GaN(10-10) slab with 3.0 HCl per nm² adsorbed on its originally bare surface, removal of one surface atom as GaCl3(g), 0.99 nm^2 surface supercell
functional: HSE06//r2SCAN+rVV10
remark: not checked against measurements; an upper bound
removal energy at the easiest site found, with any ligands taken from the surface: 6.05 eV